G0W0@ωB97X-D3(BJ)//ωB97X-D3(BJ) predicts that gaseous TiH(iPr)3 (name: hydridotriisopropyltitanium) (remark: not checked against measurements) has a binding energy of occupied level 1 (counted from the highest, with levels of like energy grouped) of 8.6 eV, a binding energy of occupied level 2 (counted from the highest, with levels of like energy grouped) of 8.6 eV, a binding energy of occupied level 3 (counted from the highest, with levels of like energy grouped) of 9.9 eV, a binding energy of occupied level 4 (counted from the highest, with levels of like energy grouped) of 12.0 eV, a binding energy of occupied level 5 (counted from the highest, with levels of like energy grouped) of 12.3 eV and a binding energy of occupied level 6 (counted from the highest, with levels of like energy grouped) of 13.6 eV.
G0W0@ωB97X-D3(BJ)//ωB97X-D3(BJ) gives gaseous Se(NEt2)(OH) (name: (diethylamido)(hydroxo)selenium) a binding energy of occupied level 1 (counted from the highest, with levels of like energy grouped) of 8.6 eV, a binding energy of occupied level 2 (counted from the highest, with levels of like energy grouped) of 9.2 eV, a binding energy of occupied level 3 (counted from the highest, with levels of like energy grouped) of 11.0 eV, a binding energy of occupied level 4 (counted from the highest, with levels of like energy grouped) of 12.4 eV, a binding energy of occupied level 5 (counted from the highest, with levels of like energy grouped) of 12.6 eV and a binding energy of occupied level 6 (counted from the highest, with levels of like energy grouped) of 13.0 eV.
G0W0@ωB97X-D3(BJ)//ωB97X-D3(BJ) predicts that gaseous P(SH)3 (name: tris(sulfanyl)phosphine) has a binding energy of occupied level 1 (counted from the highest, with levels of like energy grouped) of 8.9 eV, a binding energy of occupied level 2 (counted from the highest, with levels of like energy grouped) of 10.2 eV, a binding energy of occupied level 3 (counted from the highest, with levels of like energy grouped) of 10.6 eV, a binding energy of occupied level 4 (counted from the highest, with levels of like energy grouped) of 12.6 eV, a binding energy of occupied level 5 (counted from the highest, with levels of like energy grouped) of 14.6 eV and a binding energy of occupied level 6 (counted from the highest, with levels of like energy grouped) of 14.7 eV.
G0W0@ωB97X-D3(BJ)//ωB97X-D3(BJ) predicts that gaseous Nb(SiMe3)Cl4 (name: tetrachloro(trimethylsilyl)niobium) (remark: not checked against measurements) has a binding energy of occupied level 1 (counted from the highest, with levels of like energy grouped) of 9.0 eV, a binding energy of occupied level 2 (counted from the highest, with levels of like energy grouped) of 11.0 eV, a binding energy of occupied level 3 (counted from the highest, with levels of like energy grouped) of 11.2 eV, a binding energy of occupied level 4 (counted from the highest, with levels of like energy grouped) of 11.4 eV, a binding energy of occupied level 5 (counted from the highest, with levels of like energy grouped) of 11.5 eV and a binding energy of occupied level 6 (counted from the highest, with levels of like energy grouped) of 11.8 eV.
G0W0@ωB97X-D3(BJ)//ωB97X-D3(BJ) predicts that gaseous Se(OMe) (name: methoxoselenium) (remark: not checked against measurements) has a binding energy of occupied level 1 (counted from the highest, with levels of like energy grouped) of 8.9 eV, a binding energy of occupied level 2 (counted from the highest, with levels of like energy grouped) of 9.3 eV, a binding energy of occupied level 3 (counted from the highest, with levels of like energy grouped) of 9.6 eV, a binding energy of occupied level 4 (counted from the highest, with levels of like energy grouped) of 11.7 eV, a binding energy of occupied level 5 (counted from the highest, with levels of like energy grouped) of 12.7 eV and a binding energy of occupied level 6 (counted from the highest, with levels of like energy grouped) of 12.7 eV.
G0W0@ωB97X-D3(BJ)//ωB97X-D3(BJ) predicts that gaseous NiCl2(cod) (name: dichloro(1,5-cyclooctadiene)nickel) (remark: not checked against measurements) has a binding energy of occupied level 1 (counted from the highest, with levels of like energy grouped) of 9.6 eV, a binding energy of occupied level 2 (counted from the highest, with levels of like energy grouped) of 9.9 eV, a binding energy of occupied level 3 (counted from the highest, with levels of like energy grouped) of 10.1 eV, a binding energy of occupied level 4 (counted from the highest, with levels of like energy grouped) of 10.3 eV, a binding energy of occupied level 5 (counted from the highest, with levels of like energy grouped) of 10.5 eV and a binding energy of occupied level 6 (counted from the highest, with levels of like energy grouped) of 10.8 eV.
G0W0@ωB97X-D3(BJ)//ωB97X-D3(BJ) predicts that gaseous GeH2(NHMe2) (name: (dimethylamine)dihydridogermanium) has a binding energy of occupied level 1 (counted from the highest, with levels of like energy grouped) of 7.8 eV, a binding energy of occupied level 2 (counted from the highest, with levels of like energy grouped) of 10.3 eV, a binding energy of occupied level 3 (counted from the highest, with levels of like energy grouped) of 11.3 eV, a binding energy of occupied level 4 (counted from the highest, with levels of like energy grouped) of 14.3 eV, a binding energy of occupied level 5 (counted from the highest, with levels of like energy grouped) of 15.0 eV and a binding energy of occupied level 6 (counted from the highest, with levels of like energy grouped) of 15.4 eV.
G0W0@ωB97X-D3(BJ)//ωB97X-D3(BJ) gives gaseous LaHEt2 (name: diethylhydridolanthanum) (remark: not checked against measurements) a binding energy of occupied level 1 (counted from the highest, with levels of like energy grouped) of 7.9 eV, a binding energy of occupied level 2 (counted from the highest, with levels of like energy grouped) of 8.4 eV, a binding energy of occupied level 3 (counted from the highest, with levels of like energy grouped) of 12.3 eV, a binding energy of occupied level 4 (counted from the highest, with levels of like energy grouped) of 13.0 eV, a binding energy of occupied level 5 (counted from the highest, with levels of like energy grouped) of 14.6 eV and a binding energy of occupied level 6 (counted from the highest, with levels of like energy grouped) of 15.3 eV.
G0W0@ωB97X-D3(BJ)//ωB97X-D3(BJ) predicts that gaseous CoCl2(OH2) (name: aquadichlorocobalt) (remark: not checked against measurements) has a binding energy of occupied level 1 (counted from the highest, with levels of like energy grouped) of 10.3 eV, a binding energy of occupied level 2 (counted from the highest, with levels of like energy grouped) of 10.7 eV, a binding energy of occupied level 3 (counted from the highest, with levels of like energy grouped) of 10.9 eV, a binding energy of occupied level 4 (counted from the highest, with levels of like energy grouped) of 11.1 eV, a binding energy of occupied level 5 (counted from the highest, with levels of like energy grouped) of 11.4 eV and a binding energy of occupied level 6 (counted from the highest, with levels of like energy grouped) of 11.8 eV.
G0W0@ωB97X-D3(BJ)//ωB97X-D3(BJ) predicts that gaseous RuH2(PF3)4 (name: dihydridotetrakis(trifluorophosphine)ruthenium) (remark: not checked against measurements) has a binding energy of occupied level 1 (counted from the highest, with levels of like energy grouped) of 10.5 eV, a binding energy of occupied level 2 (counted from the highest, with levels of like energy grouped) of 10.9 eV, a binding energy of occupied level 3 (counted from the highest, with levels of like energy grouped) of 11.2 eV, a binding energy of occupied level 4 (counted from the highest, with levels of like energy grouped) of 12.8 eV, a binding energy of occupied level 5 (counted from the highest, with levels of like energy grouped) of 14.2 eV and a binding energy of occupied level 6 (counted from the highest, with levels of like energy grouped) of 14.9 eV.
G0W0@ωB97X-D3(BJ)//ωB97X-D3(BJ) gives gaseous GaMe(PH3) (name: methyl(phosphine)gallium) a binding energy of occupied level 1 (counted from the highest, with levels of like energy grouped) of 7.4 eV.
G0W0@ωB97X-D3(BJ)//ωB97X-D3(BJ) predicts that gaseous MoHF (name: fluorohydridomolybdenum) (remark: not checked against measurements) has a binding energy of occupied level 1 (counted from the highest, with levels of like energy grouped) of 8.7 eV, a binding energy of occupied level 2 (counted from the highest, with levels of like energy grouped) of 9.0 eV, a binding energy of occupied level 3 (counted from the highest, with levels of like energy grouped) of 9.5 eV, a binding energy of occupied level 4 (counted from the highest, with levels of like energy grouped) of 11.0 eV, a binding energy of occupied level 5 (counted from the highest, with levels of like energy grouped) of 11.5 eV and a binding energy of occupied level 6 (counted from the highest, with levels of like energy grouped) of 14.0 eV.
G0W0@ωB97X-D3(BJ)//ωB97X-D3(BJ) gives gaseous Ti(SiMe3)(OMe)3 (name: trimethoxo(trimethylsilyl)titanium) (remark: not checked against measurements) a binding energy of occupied level 1 (counted from the highest, with levels of like energy grouped) of 7.7 eV, a binding energy of occupied level 2 (counted from the highest, with levels of like energy grouped) of 10.2 eV, a binding energy of occupied level 3 (counted from the highest, with levels of like energy grouped) of 10.3 eV, a binding energy of occupied level 4 (counted from the highest, with levels of like energy grouped) of 10.6 eV, a binding energy of occupied level 5 (counted from the highest, with levels of like energy grouped) of 10.8 eV and a binding energy of occupied level 6 (counted from the highest, with levels of like energy grouped) of 11.1 eV.
G0W0@ωB97X-D3(BJ)//ωB97X-D3(BJ) gives gaseous RuH(CO)2 (name: dicarbonylhydridoruthenium) (remark: not checked against measurements) a binding energy of occupied level 1 (counted from the highest, with levels of like energy grouped) of 8.0 eV, a binding energy of occupied level 2 (counted from the highest, with levels of like energy grouped) of 8.5 eV, a binding energy of occupied level 3 (counted from the highest, with levels of like energy grouped) of 8.5 eV, a binding energy of occupied level 4 (counted from the highest, with levels of like energy grouped) of 8.7 eV, a binding energy of occupied level 5 (counted from the highest, with levels of like energy grouped) of 9.1 eV and a binding energy of occupied level 6 (counted from the highest, with levels of like energy grouped) of 11.4 eV.
G0W0@ωB97X-D3(BJ)//ωB97X-D3(BJ) gives gaseous AlMe2(NCO) (name: (isocyanato)dimethylaluminium) a binding energy of occupied level 1 (counted from the highest, with levels of like energy grouped) of 10.3 eV.
G0W0@ωB97X-D3(BJ)//ωB97X-D3(BJ) gives gaseous Pt(vtms)(CO)2 (name: dicarbonyl(vinyltrimethylsilane)platinum) (remark: not checked against measurements) a binding energy of occupied level 1 (counted from the highest, with levels of like energy grouped) of 8.8 eV, a binding energy of occupied level 2 (counted from the highest, with levels of like energy grouped) of 9.2 eV, a binding energy of occupied level 3 (counted from the highest, with levels of like energy grouped) of 9.5 eV, a binding energy of occupied level 4 (counted from the highest, with levels of like energy grouped) of 9.8 eV, a binding energy of occupied level 5 (counted from the highest, with levels of like energy grouped) of 10.1 eV and a binding energy of occupied level 6 (counted from the highest, with levels of like energy grouped) of 10.7 eV.
G0W0@ωB97X-D3(BJ)//ωB97X-D3(BJ) predicts that gaseous IrO2H2 (name: dihydridodioxoiridium) (remark: not checked against measurements) has a binding energy of occupied level 1 (counted from the highest, with levels of like energy grouped) of 9.4 eV, a binding energy of occupied level 2 (counted from the highest, with levels of like energy grouped) of 11.1 eV, a binding energy of occupied level 3 (counted from the highest, with levels of like energy grouped) of 11.3 eV, a binding energy of occupied level 4 (counted from the highest, with levels of like energy grouped) of 11.7 eV, a binding energy of occupied level 5 (counted from the highest, with levels of like energy grouped) of 12.2 eV and a binding energy of occupied level 6 (counted from the highest, with levels of like energy grouped) of 12.5 eV.
G0W0@ωB97X-D3(BJ)//ωB97X-D3(BJ) gives gaseous GeH(OMe)2 (name: hydridodimethoxogermanium) (remark: not checked against measurements) a binding energy of occupied level 1 (counted from the highest, with levels of like energy grouped) of 8.4 eV, a binding energy of occupied level 2 (counted from the highest, with levels of like energy grouped) of 10.4 eV, a binding energy of occupied level 3 (counted from the highest, with levels of like energy grouped) of 10.7 eV, a binding energy of occupied level 4 (counted from the highest, with levels of like energy grouped) of 11.1 eV, a binding energy of occupied level 5 (counted from the highest, with levels of like energy grouped) of 11.5 eV and a binding energy of occupied level 6 (counted from the highest, with levels of like energy grouped) of 11.6 eV.
G0W0@ωB97X-D3(BJ)//ωB97X-D3(BJ) predicts that gaseous Ru(vtms)(CO)4 (name: tetracarbonyl(vinyltrimethylsilane)ruthenium) (remark: not checked against measurements) has a binding energy of occupied level 1 (counted from the highest, with levels of like energy grouped) of 8.0 eV, a binding energy of occupied level 2 (counted from the highest, with levels of like energy grouped) of 8.5 eV, a binding energy of occupied level 3 (counted from the highest, with levels of like energy grouped) of 9.8 eV, a binding energy of occupied level 4 (counted from the highest, with levels of like energy grouped) of 10.0 eV, a binding energy of occupied level 5 (counted from the highest, with levels of like energy grouped) of 10.2 eV and a binding energy of occupied level 6 (counted from the highest, with levels of like energy grouped) of 10.8 eV.
G0W0@ωB97X-D3(BJ)//ωB97X-D3(BJ) predicts that gaseous tBu-amd (name: the neutral radical of the N,N'-di-tert-butylacetamidinato ligand) (remark: not checked against measurements) has a binding energy of occupied level 1 (counted from the highest, with levels of like energy grouped) of 9.0 eV, a binding energy of occupied level 2 (counted from the highest, with levels of like energy grouped) of 9.3 eV, a binding energy of occupied level 3 (counted from the highest, with levels of like energy grouped) of 9.7 eV, a binding energy of occupied level 4 (counted from the highest, with levels of like energy grouped) of 10.5 eV, a binding energy of occupied level 5 (counted from the highest, with levels of like energy grouped) of 11.2 eV and a binding energy of occupied level 6 (counted from the highest, with levels of like energy grouped) of 11.7 eV.
G0W0@ωB97X-D3(BJ)//ωB97X-D3(BJ) gives gaseous SbCl3(OMe2) (name: trichloro(dimethyl ether)antimony) a binding energy of occupied level 1 (counted from the highest, with levels of like energy grouped) of 10.1 eV.
G0W0@ωB97X-D3(BJ)//ωB97X-D3(BJ) predicts that gaseous Mo(CO)(PMe3) (name: carbonyl(trimethylphosphine)molybdenum) (remark: not checked against measurements) has a binding energy of occupied level 1 (counted from the highest, with levels of like energy grouped) of 5.9 eV, a binding energy of occupied level 2 (counted from the highest, with levels of like energy grouped) of 6.3 eV, a binding energy of occupied level 3 (counted from the highest, with levels of like energy grouped) of 6.3 eV, a binding energy of occupied level 4 (counted from the highest, with levels of like energy grouped) of 6.6 eV, a binding energy of occupied level 5 (counted from the highest, with levels of like energy grouped) of 6.7 eV and a binding energy of occupied level 6 (counted from the highest, with levels of like energy grouped) of 6.9 eV.
G0W0@ωB97X-D3(BJ)//ωB97X-D3(BJ) gives gaseous La(CF3)2 (name: bis(trifluoromethyl)lanthanum) (remark: not checked against measurements) a binding energy of occupied level 1 (counted from the highest, with levels of like energy grouped) of 6.1 eV, a binding energy of occupied level 2 (counted from the highest, with levels of like energy grouped) of 10.6 eV, a binding energy of occupied level 3 (counted from the highest, with levels of like energy grouped) of 14.5 eV, a binding energy of occupied level 4 (counted from the highest, with levels of like energy grouped) of 14.9 eV, a binding energy of occupied level 5 (counted from the highest, with levels of like energy grouped) of 15.4 eV and a binding energy of occupied level 6 (counted from the highest, with levels of like energy grouped) of 15.8 eV.
G0W0@ωB97X-D3(BJ)//ωB97X-D3(BJ) gives gaseous WO2(OEt)2 (name: diethoxodioxotungsten) (remark: not checked against measurements) a binding energy of occupied level 1 (counted from the highest, with levels of like energy grouped) of 10.7 eV, a binding energy of occupied level 2 (counted from the highest, with levels of like energy grouped) of 11.0 eV, a binding energy of occupied level 3 (counted from the highest, with levels of like energy grouped) of 11.3 eV, a binding energy of occupied level 4 (counted from the highest, with levels of like energy grouped) of 11.7 eV, a binding energy of occupied level 5 (counted from the highest, with levels of like energy grouped) of 12.0 eV and a binding energy of occupied level 6 (counted from the highest, with levels of like energy grouped) of 12.9 eV.